First-principles data

r2SCAN+rVV10 gives the reaction [C2H6N]* + Ru(tmm)(CO)3 → [C2H6N]Ru(tmm)(CO)2* + CO (Ru(tmm)(CO)3 = tricarbonyl(trimethylenemethane)ruthenium) at a full inhibitor layer of bis(dimethylamino)dimethylsilane (bound by SiMe2(NMe2)2 → SiC4H12N* + C2H6N*; 1.3 per nm²) on bare C54 TiSi2(001) surface (1.57 nm² cell) (remark: not checked against measurements; the slab has a lower form) an energy of the separated products relative to the separated reactants of 2.06 eV. optB88-vdW//rev-vdW-DF2 gives Ru(C2H5)(ads) → Ru(CH3CH)(ads) + H(ads) on the Ru(10-15) surface (remark: this method puts whole depositions too far uphill) a ΔE_rxn (species adsorbed separately) of -0.26 eV. r2SCAN+rVV10//rev-vdW-DF2 predicts that the elementary step HCOOH* + Cl* → HCOO* + HCl* on W(110) (remark: not checked against measurements) has a ΔE_rxn (species adsorbed separately) of 1.40 eV. r2SCAN+rVV10 gives the reaction O-[C4H12NSi]* + Ti(NMe2)4 → O-Ti(NMe2)3* + [C4H12NSi]NMe2 (Ti(NMe2)4 = tetrakis(dimethylamido)titanium) at a full inhibitor layer of bis(dimethylamino)dimethylsilane (bound by SiMe2(NMe2)2 + H* → SiC4H12N* + C2H7N; 2.1 per nm²), less one molecule per cell, on non-crystalline SiO2 with 4.1 surface OH groups per square nanometer (1.45 nm² cell) (remark: not checked against measurements; one patch of a glass that a learned potential made; the reference layer relaxed to a lower form; the slab has a lower form) a ΔE_rxn (separated reactants → adsorbed products) of -0.06 eV and an energy of the separated products relative to the separated reactants of -0.21 eV. rev-vdW-DF2 gives the elementary step CHCHCHCCHC* + O* → CCHCHCCHC* + OH* on Rh(111) (remark: not checked against measurements) a ΔE_rxn (species adsorbed separately) of 0.02 eV. optB88-vdW//rev-vdW-DF2 gives the reaction Ir(CH2CHCH2)* + H* → Ir* + CH3CHCH2* on Ir(211) (remark: this method puts whole depositions too far uphill) a ΔE_rxn (species adsorbed separately) of 0.52 eV. rev-vdW-DF2 predicts that CH3Br* → CH3* + Br* on N/Ti-terminated TiN(100) (remark: not checked against measurements) has a ΔE_rxn (species adsorbed separately) of -1.44 eV. rev-vdW-DF2 predicts that the reaction Ru(dmbd)(CO)2* → Ru(CO)2* + dmbd* on Ru/Si-terminated CsCl-type RuSi(110) (dmbd: 2,3-dimethylbutadiene) (remark: this method puts whole depositions too far uphill) has a ΔE_rxn (species adsorbed separately) of 0.08 eV. r2SCAN+rVV10//rev-vdW-DF2 gives *SiH4 + *Cl → *SiH3 + *HCl on the mixed Co/Si-terminated CoSi(100) surface (remark: not checked against measurements; the slab's lower magnetic state isn't used) a ΔE_rxn (species adsorbed separately) of 0.58 eV. optB88-vdW//rev-vdW-DF2 gives the reaction N2H4* → 2 NH2* on Mo(110) precovered with 7.1 NH per nm² (1.12 nm² cell) (remark: not checked against measurements; the layer has a lower arrangement that the search missed; the search may have missed a lower arrangement of the layer) a ΔE_rxn (species adsorbed separately) of -2.93 eV. PBE0-D3(BJ) on r2SCAN+rVV10 geometries gives the reaction Si-N + HF → Si-F + H-N of one molecule with one Si-N bond in glassy Si3N4 (at one 1.74 Å bond picked as typical, with the attacked Si bonded to 4 N, and the leaving N to 3 Si at angles of 109° and 130° to the bond) (remark: the same calculation in r2SCAN+rVV10 missed its lab check on reaction energies; a learned potential made the glass; the molecule splits at another bond first; the attacked bond doesn't fully break) a product-state energy with the free molecule plus empty glass as the zero of energy (negative = more stable) of 0.29 eV. rev-vdW-DF2 predicts that the reaction Ta(N(CH3)2)5(NH2)* → Ta(N(CH3)2)5* + NH2* on N-terminated ε-TaN(10-11) (remark: this method puts whole depositions too far uphill) has a ΔE_rxn (species adsorbed separately) of -1.32 eV. r2SCAN+rVV10 predicts that the etch step Cl(g) → Cl (on its neighbour Si), with the surface's Ge-Si parted (the first reaction of Cl• near the Ge-Si dimer bond of (*Si)2(*SiCl)GeCl) on Si0.5Ge0.5(100)-(2×1), with one Cl on each dimer atom (at a site where one Si atom starts bonded to Cl at 2.04, Ge at 2.38, Ge at 2.39, Ge at 2.46 Å, 1.22 nm² cell) (remark: not checked against measurements; a structure isn't fully relaxed; its electronic state is in doubt; one random arrangement of the alloy; without the halogen atom's spin-orbit coupling) has a ΔE from the separated reactants to the product of -1.67 eV. optB88-vdW//rev-vdW-DF2 gives CH3N(ads) → CH2N(ads) + H(ads) on Al-terminated γ-TiAl(110) (remark: not checked against measurements) a ΔE_rxn (species adsorbed separately) of -0.20 eV. optB88-vdW//r2SCAN+rVV10 predicts that the reaction O-H* + Hf(MeCp)2Me2 → O-Hf(MeCp)Me2* + MeCpH (Hf(MeCp)2Me2 = dimethylbis(methylcyclopentadienyl)hafnium) on non-crystalline Ta2O5 with 4.7 surface OH groups per square nanometer (1.27 nm² cell) (remark: not checked against measurements; one patch of a glass that a learned potential made; the slab has a lower form) has a ΔE_rxn (separated reactants → adsorbed products) of -1.75 eV, an energy of the separated products relative to the separated reactants of -0.93 eV and a gaseous product desorption energy of 0.82 eV. RPBE//rev-vdW-DF2 predicts that the reaction AlH(CH2CHCH2)* → Al(CH2CHCH2)* + H* on Al/Ir-terminated IrAl(110) (remark: this method puts whole depositions too far uphill) has a ΔE_rxn (species adsorbed separately) of -0.16 eV. RPBE//rev-vdW-DF2 gives CC(O)CC(CF2)O* → CCCC(CF2)O* + O* on the Al-terminated θ-CuAl2(001) surface (remark: not checked against measurements; the surface itself rearranges) a ΔE_rxn (species adsorbed separately) of -1.70 eV. r2SCAN+rVV10 predicts that the reaction Ru(cymene)(chd) → Ru(cymene)* + chd (Ru(cymene)(chd) = (1,3-cyclohexadiene)(p-cymene)ruthenium) on amorphous TiO2 with 4.1 OH per nm² (1.46 nm² cell) (remark: not checked against measurements; one patch of a glass that a learned potential made) has a ΔE_rxn (separated reactants → adsorbed products) of -0.02 eV, an energy of the separated products relative to the separated reactants of 0.84 eV and a gaseous product desorption energy of 0.86 eV. r2SCAN on r2SCAN+rVV10 geometries predicts that the reaction Si-H + HF → Si-F + H2 of one molecule with one Si-H bond in hydrogenated amorphous silicon carbonitride (a-SiCN:H, 21 at.% H, Si46N32C26H28 cell) (at one 1.47 Å bond picked for a low transition state, with the attacked Si bonded to 1 H, 2 N and 1 C, and the leaving H to 1 Si) (remark: the same calculation in r2SCAN+rVV10 missed its lab check on reaction energies; the glass is a bond-switching model; this glass's gap and easiest reactions may be those of defects) has a ΔE_rxn (vs. free molecule + empty glass, by-product removed to the gas phase, negative = favourable) of -1.24 eV. rev-vdW-DF2 gives the SiClI* → SiCl* + I* step on the Si-terminated RhSi(011) slab (MnP prototype, axes b < a < c) (remark: not checked against measurements) a ΔE_rxn (species adsorbed separately) of 0.02 eV. rev-vdW-DF2 predicts that the reaction Mo(NH2)Br2* → Mo(HBr)(NH)Br* on Mo/N-terminated β-Mo2N(001) (remark: this method puts whole depositions too far uphill; the program warned about an electronic state) has a ΔE_rxn (species adsorbed separately) of 1.73 eV. PBE0-D3(BJ) on r2SCAN+rVV10 geometries predicts that the reaction Si-C + NH3 → Si-NH2 + H-C of one molecule with one Si-C bond in amorphous SiC:H dielectric whose H atomic fraction is 42% (represented by Si40C44H60) (lowest found in a search over such bonds) (remark: the same calculation in r2SCAN+rVV10 missed its lab check on reaction energies; the glass is a bond-switching model) has a product-state energy with the free molecule plus empty glass as the zero of energy (negative = more stable) of -1.10 eV. HSE06-D3(BJ)//r2SCAN+rVV10 gives the reaction H* + H* → H2(g) (recombinative desorption) at an adatom and the nearest rest atom (N-H and Al-H) on H-covered AlN(0001)-2×2 with N adatoms (1.00 nm² cell) (remark: not checked against measurements) a reaction energy to the separated products of 3.02 eV, a reaction energy (to the adsorbed products, before desorption) of 2.81 eV and an energy required to desorb the gaseous product of 0.21 eV. r2SCAN+rVV10//rev-vdW-DF2 gives dissociation of adsorbed SiCl3N(CH3)2 into SiCl2N(CH3)2* and Cl* on Si-terminated Mo3Si(110) (remark: not checked against measurements; an adsorbed state has a lower form, perhaps behind a barrier) a ΔE_rxn (species adsorbed separately) of -1.03 eV. rev-vdW-DF2//r2SCAN+rVV10 gives the reaction MoO2Cl2 → MoO2Cl* + Cl* (dissociative adsorption) on clean Ti(0001) (1.19 nm² cell) (remark: not checked against measurements; its electronic state is in doubt; other bonds change too; r2SCAN+rVV10's magnetism here may be an artefact) a ΔE_rxn from the separated reactants to the product of -9.48 eV. RPBE//rev-vdW-DF2 gives the reaction chain-C6* → 2 CCC* on Si-terminated PtSi(011) (axes b < a < c) (chain-C6: a chain of bare carbon atoms) (remark: not checked against measurements; the surface itself rearranges) a ΔE_rxn (species adsorbed separately) of 1.87 eV. rev-vdW-DF2 gives the reaction CHOH* → HCO* + H* on Si-terminated TaSi2(10-12) (remark: not checked against measurements; the surface itself rearranges) a ΔE_rxn (species adsorbed separately) of -0.63 eV. RPBE//rev-vdW-DF2 predicts that Al–acac bond scission (Al(acac)(CH3)2* → Al(CH3)2* + acac*) over Al/Sc-terminated Al3Sc(111) (acac: acetylacetonate) (remark: this method puts whole depositions too far uphill) has a ΔE_rxn (species adsorbed separately) of -0.44 eV. optB88-vdW//rev-vdW-DF2 predicts that dissociation of cyclo[C(CH2CH3)CH2CH2CH2CH2]* into cyclo[C(CH2CH3)CH2CH2CH2CH]* and H* on the Ni-terminated (100) slab of δ-Ni2Si (b < a < c) (remark: not checked against measurements) has a ΔE_rxn (species adsorbed separately) of -0.42 eV. r2SCAN+rVV10 predicts that the reaction O-H* + Ru(tmm)(CO)3 → O-Ru(CO)3(tmm·H)* (Ru(tmm)(CO)3 = tricarbonyl(trimethylenemethane)ruthenium) at a full inhibitor layer of acetic acid (bound by AcOH + OH* → C2H3O2* + H2O; 6.7 per nm²), less one molecule per cell, on non-crystalline HfO2 with 6.7 surface OH groups per square nanometer (1.19 nm² cell) (remark: not checked against measurements; a surface atom is drawn up, over an unknown barrier; one patch of a glass that a learned potential made) has a ΔE_rxn (separated reactants → adsorbed products) of 0.50 eV. RPBE//rev-vdW-DF2 predicts that N–Si bond scission of SiN* to N* + Si* over the Al/Co termination of CoAl(110) (remark: not checked against measurements) has a ΔE_rxn (species adsorbed separately) of -0.05 eV. optB88-vdW//rev-vdW-DF2 predicts that the reaction TaBr5* + H* → TaBr4* + HBr* on Al-terminated Al3Ta(110) (remark: this method puts whole depositions too far uphill) has a ΔE_rxn (species adsorbed separately) of 0.25 eV.